Simulation summary

SiOCH model surface of methylated a-SiO<sub>2</sub> (2.8 Si-CH<sub>3</sub>/nm², 1.4 OH/nm²), H2 adsorbed on a full inhibitor layer of octylphosphonic acid (bound by OctPO3H2 + OH* → PC8H18O3* + H2O; 0.7 per nm²), slab cell with a surface area of 1.45 nm² by transition-state theory on r2SCAN+rVV10 (remark: this method missed its lab check on layers' densities and losses; one patch of a glass that a learned potential made; the slab may have a lower form) -> Arrhenius activation energy for molecular desorption (250 °C) 0.01 eV, log10 of the prefactor of molecular desorption in s⁻¹ at 250 °C 12.9, decadic logarithm of the molecular desorption rate constant in s⁻¹ at 150 °C 12.8, decadic logarithm of the molecular desorption rate constant in s⁻¹ at 250 °C 12.8, decadic logarithm of the molecular desorption rate constant in s⁻¹ at 350 °C 12.8, decadic logarithm of the molecular desorption rate constant in s⁻¹ at 450 °C 12.8